Calculated properties

crystal; case; functional; remark; result
the reaction SiCl4* → SiCl3* + Cl* on Si-terminated TaSi2(10-12) precovered with 6.5 Br per nm²; 1.53 nm² cell; rev-vdW-DF2; "this method missed its lab check on clean surfaces' barriers; the barrier may be too high, as the path starts above the reactants' lowest state; the layer rearranges into a higher form than its reference, and a lower one may exist; DFT didn't follow the whole path"; "activation barrier from the adsorbed reactant 2.22 eV; energy of the transition state relative to the gas-phase reactant 1.87 eV; energy of the transition state less that on the clean surface, both relative to the gas 1.79 eV"
fragmentation of surface-bound CH₂OH into CH₂ and OH adsorbates on ZrSi₂(021) (Si as the terminating layer, unit cell edges c < a < b); -; rev-vdW-DF2; this method missed its lab check; activation barrier from the adsorbed reactant 1.04 eV
the reaction Cu(P(CH3)3)(acac)* → Cu(P(CH3)3)* + acac* on Al-terminated θ-CuAl2(001) precovered with 16.4 H per nm²; 1.83 nm² cell, acac: acetylacetonate; optB88-vdW//rev-vdW-DF2; "the same calculation in rev-vdW-DF2 missed its lab check on clean surfaces' barriers; the surface itself rearranges; a bond is so stretched that an adsorbate may be little more than its pieces; the layer rearranges into a higher form than its reference, and a lower one may exist; an adsorbed state may be short-lived; it may split as it lands; may include a further rebuilding of the surface; further bonds break past the saddle"; activation barrier from the adsorbed reactant 0.10 eV
the reaction Ru(CH3)Cp(CO)2* → Ru(CH3)(CO)2* + (Cp)* on Ru(0001) precovered with 7.5 NH per nm²; 1.59 nm² cell; optB88-vdW//rev-vdW-DF2; "the same calculation in rev-vdW-DF2 missed its lab check on clean surfaces' barriers; the layer has a lower arrangement that the search missed; DFT didn't follow the whole path; an earlier saddle may be higher"; "activation barrier from the adsorbed reactant 1.71 eV; energy of the transition state relative to the gas-phase reactant -0.31 eV"
reaction HfCpNCl2* → HfCpNCl* + Cl* on Hf/N-terminated HfN(100); -; r2SCAN+rVV10//rev-vdW-DF2; the same calculation in rev-vdW-DF2 missed its lab check; activation barrier from the adsorbed reactant 0.09 eV
dissociation of adsorbed MoO₂I into MoOI* and O* on Si-terminated Mo₅Si₃(110); -; RPBE//rev-vdW-DF2; the saddle has no imaginary mode on a rigid slab; activation barrier from the adsorbed reactant 0.18 eV
the reaction Ta(NH3)Cp2* → Ta(NH2)Cp2* + H* on N-terminated ε-TaN(10-11); -; r2SCAN+rVV10//rev-vdW-DF2; the same calculation in rev-vdW-DF2 missed its lab check; activation barrier from the adsorbed reactant 0.81 eV
splitting of CH₂NH* into CH₂* + NH* on the mixed silicon/titanium-terminated Ti₅Si₃(0001) surface; -; optB88-vdW//rev-vdW-DF2; "the same calculation in rev-vdW-DF2 missed its lab check; the program warned about an electronic state"; "activation barrier from the adsorbed reactant 0.75 eV; energy of the transition state relative to the gas-phase reactant -1.99 eV"
the reaction Al(C2H5)2(Cp)* → Al(C2H5)2* + (Cp)* on Al/Cu-terminated η2-CuAl(001) (axes b < c < a); -; r2SCAN+rVV10//rev-vdW-DF2; "the same calculation in rev-vdW-DF2 missed its lab check; an adsorbate's ring lies on the surface, and has nearly left its metal"; activation barrier from the adsorbed reactant 0.21 eV
CH₃CH₂I(ads) → CH₃CHI(ads) + H(ads) on Me-amd-precovered (2.5 nm⁻²) Ir(111); 1.61 nm² cell, Me-amd: N,N'-dimethylacetamidinate; RPBE//rev-vdW-DF2; the reactant is unbound in this method, so this means little; activation barrier from the adsorbed reactant 1.75 eV
reaction SiH3CH3* → CH3* + SiH3* on Si-terminated CoSi2(111) precovered with 3.4 (EtCp) per nm²; 1.49 nm² cell; RPBE//rev-vdW-DF2; "the layer has a lower arrangement that the search missed; only an estimate, as no saddle converged; the reactant is unbound in this method, so this means little"; activation barrier from the adsorbed reactant 3.86 eV
reaction Ni(Me-amd)2* → Ni(CH3NC(CH3)NCH2)(Me-amd)* + H* on Al/Ni-terminated NiAl(110) precovered with 5.5 C2H5 per nm²; 1.64 nm² cell, Me-amd: N,N'-dimethylacetamidinate; RPBE//rev-vdW-DF2; "the layer rearranges into a lower form than its reference; the barrier may be far too high, as the path may not begin at the reactant's lowest pose; counts from the reactant's rearranged layer; the top may be too high, as its layer is in a higher form than the reactant's; the search may have missed a lower arrangement of the layer; getting through the layer probably has a higher barrier; the reactant is unbound in this method, so this means little"; activation barrier from the adsorbed reactant 4.85 eV
dissociation step Al(N(CH₃)₂)Cl₂_ads → Al(N(CH₃)₂)Cl_ads + Cl_ads at the Al-terminated (101̄1) facet of Ni₂Al₃; -; rev-vdW-DF2; this method missed its lab check; "activation barrier from the adsorbed reactant 0.35 eV; energy of the transition state relative to the gas-phase reactant -2.54 eV"
the reaction AlH3(N(CH3)3)* → AlH3* + N(CH3)3* on Al/Ir-terminated IrAl(110) precovered with 2.9 CH2CHCH2 per nm²; 1.02 nm² cell; r2SCAN+rVV10//rev-vdW-DF2; "the same calculation in rev-vdW-DF2 missed its lab check on clean surfaces' barriers; a bond is so stretched that an adsorbate may be little more than its pieces; the barrier may be far too high, as the path may not begin at the reactant's lowest pose; only an estimate, as no saddle converged"; activation barrier from the adsorbed reactant 0.87 eV
MoO₂F₂(ads) → MoOF₂(ads) + O(ads) on Mo(110) at an O precoverage of 10.7 nm⁻²; 1.12 nm² cell; r2SCAN+rVV10//rev-vdW-DF2; "the same calculation in rev-vdW-DF2 missed its lab check on clean surfaces' barriers; the layer rearranges into a higher form than its reference, and a lower one may exist; the layer has a lower arrangement that the search missed; the barrier may be far too high, as the path may not begin at the reactant's lowest pose"; activation barrier from the adsorbed reactant 0.95 eV
CO dissociation to C* + O* on Co/Si-terminated CoSi(100) at 3.4 CO nm⁻² precoverage; 1.17 nm² cell; optB88-vdW//rev-vdW-DF2; the same calculation in rev-vdW-DF2 missed its lab check on clean surfaces' barriers; "activation barrier from the adsorbed reactant 2.74 eV; energy of the transition state relative to the gas-phase reactant 0.67 eV; energy of the transition state less that on the clean surface, both relative to the gas -0.08 eV"
elementary step SiF₄* → SiF₃* + F* on RuSi(110) (CsCl structure, Ru/Si termination) precovered with 3.1 Cl nm⁻²; 0.97 nm² cell; rev-vdW-DF2; "this method missed its lab check on clean surfaces' barriers; DFT didn't follow the whole path"; "activation barrier from the adsorbed reactant 0.84 eV; reverse activation barrier from the separately adsorbed products 1.24 eV; energy of the transition state relative to the gas-phase reactant 0.59 eV"
reaction Rh(C2H4)2(Cp)* → Rh(C2H4)2* + (Cp)* on Rh(111) precovered with 3.8 NH per nm²; 1.57 nm² cell; RPBE//rev-vdW-DF2; "only an estimate, as no saddle converged; the reactant is unbound in this method, so this means little"; activation barrier from the adsorbed reactant 1.06 eV
CH₃CH(CH₃)OH* dissociation to CH₃CH(CH₃)O* + H* at the (0001) surface of cobalt; -; optB88-vdW//rev-vdW-DF2; the same calculation in rev-vdW-DF2 missed its lab check; "activation barrier from the adsorbed reactant 0.78 eV; energy of the transition state relative to the gas-phase reactant 0.00 eV"
reaction Ti(CH3CH(CH3)O)4* → Ti(CH3CH(CH3)O)3* + CH3CH(CH3)O* on Si-terminated C54-TiSi2(111) precovered with 3.3 N(CH3)2 per nm²; 1.82 nm² cell; rev-vdW-DF2; "this method missed its lab check on clean surfaces' barriers; only an estimate, as no saddle converged"; "activation barrier from the adsorbed reactant 2.00 eV; energy of the transition state relative to the gas-phase reactant 1.15 eV"
surface reaction Si(CH₃)₃(OC(CH₃)(CHC(CH₃)(O)))(ads) → acac(ads) + Si(CH₃)₃(ads) on Pt(111); acac: acetylacetonate; optB88-vdW//rev-vdW-DF2; the same calculation in rev-vdW-DF2 missed its lab check; "activation barrier from the adsorbed reactant 1.31 eV; energy of the transition state relative to the gas-phase reactant -0.60 eV"
reaction Al(CH3CH(CH2)CH3)3* → Al(CH3CH(CH2)CH3)2* + CH3CH(CH2)CH3* on Al-terminated RuAl(100) precovered with 1.9 acac per nm²; 1.61 nm² cell, acac: acetylacetonate; rev-vdW-DF2; "this method missed its lab check on clean surfaces' barriers; the barrier may be too high, as the path starts above the reactants' lowest state; only an estimate, as no saddle converged"; activation barrier from the adsorbed reactant 1.01 eV
reaction Pt(CH3)2(CO)2* → Pt(CH3)(CO)2* + CH3* on Si-terminated PtSi(011) (axes b < a < c) precovered with 5.7 I per nm²; 1.58 nm² cell; r2SCAN+rVV10//rev-vdW-DF2; "the same calculation in rev-vdW-DF2 missed its lab check on clean surfaces' barriers; the surface itself rearranges; the layer rearranges into a higher form than its reference, and a lower one may exist"; "activation barrier from the adsorbed reactant 1.80 eV; energy of the transition state relative to the gas-phase reactant 1.27 eV"
reaction AlHI₂* → AlHI* + I* on Al-terminated D023-ZrAl₃(110); -; rev-vdW-DF2; this method missed its lab check; "activation barrier from the adsorbed reactant 0.15 eV; energy of the transition state relative to the gas-phase reactant -2.42 eV"